Simulation summary

Within r2SCAN+rVV10, SiH(NMe2)3 adsorbed on hydroxylated anatase TiO2(001), with 4.7 terminal OH per nm² (intact molecule, surface coverage 0.78 nm^-2) (remark: the real surface's reconstruction is left out; at best metastable, as a reacted form is lower in r2SCAN+rVV10) is found to have a d_min(N_ads-Ti_surf) of 2.47 Å, a min. d(H···N), H-bond with surface O-H as the donor of 1.80 Å, a largest change in silicon-nitrogen bond length on adsorption of 0.089 Å, a largest change in carbon-nitrogen bond length on adsorption of 0.041 Å and a largest change in silicon-hydrogen bond length on adsorption of -0.021 Å. SiMe3(NMe2) adsorbed on bare TiN(111), ending in Ti (intact molecule, surface coverage 1.08 nm^-2) was studied in rev-vdW-DF2 (remark: at best metastable, as a reacted form is lower in r2SCAN+rVV10), where its d_min(N_ads-Ti_surf) equals 2.41 Å. N2H4 adsorbed on the clean C54 TiSi2(001) surface (intact molecule, surface coverage 0.64 nm^-2) was studied in rev-vdW-DF2 (remark: the thin slab distorts; the surface is metastable, as it has a lower form), where its d_min(N_ads-Ti_surf) equals 2.23 Å.